Simulation summary

When Au$_{\mathrm{Ni}}$ (11-fold site) in hexagonal HfNi$_6$Ge$_4$ in P$\bar{6}$m2 (1 in 18) is calculated with HSE06, the electronic density of states near the Fermi level (within about 0.4 eV) is 0.343 states/eV per atom.
When Cd$_{\mathrm{Ga}}$ in tetragonal GaZnAg$_6$ in P4/mmm (1 in 4) is calculated with r2SCAN+SOC, the electronic density of states near the Fermi level (within about 0.4 eV) is 0.282 states/eV per atom.